Simulation summary

With r2SCAN meta-GGA, we obtain for an O atom (bonded to 3 In and 1 Zn at 1.92 to 2.38 Å) in a-InZnO (In:Zn = 1:3) (defect-free, quenched sample 2) (remark: such values missed their lab check; a learned potential made the glass) a quadrupole coupling C_Q of ¹⁷O of -1.53 MHz and a field-gradient asymmetry η of 0.32.
Calculations on a Ga atom (bonded to 4 O; 2.98 Å from the defect) at an O vacancy (charge +2; the missing O was bonded to 1 In, 1 Ga and 1 Zn; nearest metals Zn at 2.1 Å, In at 2.5 Å, Ga at 3.0 Å, Ga at 3.1 Å and Ga at 3.5 Å) in amorphous InGaZnO4 (cooled at 270 K/ps) with r2SCAN meta-GGA (remark: not checked against measurements; a learned potential made the glass; without the cell's charged background, about 0.2 eV higher per unit of positive charge; with the core hole its sign may differ) yield an initial-state Ga 1s binding-energy shift (relative to its element's mean in the defect-free film) of 0.12 eV and an initial-state Ga 1s binding-energy shift (relative to the same atom without the defect) of 0.31 eV.
With r²SCAN+rVV10, we obtain for a shorted capacitor of wurtzite ZnO (0001) between N-ended NbN(111) electrodes (8 cation planes thick, rock-salt NbN strained to fit the film, abrupt single-domain model) (remark: not checked against measurements) a mean out-of-plane polar cation-anion offset in the bulk of 0.63 Å.
Calculations on the gas-phase reaction Al(dmap)I2 → Al(dmap)I + I (dmap: 1-dimethylamino-2-propoxide) with a collision-limit estimate on PBE0-D3(BJ) with Lindemann falloff (remark: not checked against measurements) yield a log10 of an upper bound on the rate constant in s⁻¹ (300 °C, in 100 Pa of N2) of -15.5.